Calculated properties

amorphous InGaZnO4, Ga atom (bonded to 4 O; to 6 O without the defect; 2.35 Å from the defect) at an O vacancy holding one H (charge +1; as H on metal; the missing O was bonded to 3 In and 1 Ga; nearest metals In at 1.9 Å, In at 2.1 Å, Ga at 2.4 Å, In at 2.4 Å and Ga at 3.3 Å) | DFT (r2SCAN) (remark: not checked against measurements; a learned potential made the glass; includes a lasting rearrangement of the glass; without the cell's charged background, about 0.2 eV higher per unit of positive charge; with the core hole its sign may differ) | initial-state Ga 1s binding-energy shift (relative to its element's mean in the defect-free film): 0.12 eV | initial-state Ga 1s binding-energy shift (relative to the same atom without the defect): 0.39 eV